Simulation summary

With r²SCAN, we obtain for cubic SrBi3Te4 (space group Pm-3m) an E_f of -0.53 eV atom⁻¹.
Calculations on hexagonal ThGaGe (space group P-6m2) with PBEsol yield an E_f of -0.59 eV atom⁻¹.
Calculations on monoclinic K3BiO4 (space group P2/c) with r²SCAN yield an E_f of -1.43 eV atom⁻¹.
Calculations on tetragonal LiBaP (space group P4/nmm) with r²SCAN yield an E_f of -1.11 eV atom⁻¹.